Calculated properties

Within DFT (r2SCAN), Mo₂NiPt (Pmmn) is found to have an elastic modulus c44 of 60.5 GPa, an elastic modulus c55 of 120 GPa and an elastic modulus c66 of 88.8 GPa. Within r2SCAN + SOC, LiBiCu₂O₄ (P4/nmm) is found to have a m_orb(Cu) for M ∥ c of 0.056 μB, a m_orb(O) for M ∥ c of -0.005 μB, a m_L(Cu) with spins along the a direction of 0.034 μB and a m_L(O) with spins along the a direction of -0.003 μB. Within r2SCAN+rVV10, Cs₂Hg₂MnCl₄ (I4/mmm) is found to have an in-plane electron effective mass m*_ab of 1.6 m_0 and a m_e*[001] of 0.19 m_0. Sr₂Pd₆ZnSi (C2/m) was studied in DFT (r2SCAN), where its V_zz(Sr) equals 0.44 ×10²¹ V/m², its η of the EFG at Sr equals 0.92, its Sr NQCC (absolute value) equals 3.26 MHz, its highest NQR transition frequency for Sr equals 0.504 MHz, its V_zz(Zn) equals -9.49 ×10²¹ V/m² and its η of the EFG at Zn equals 0.26.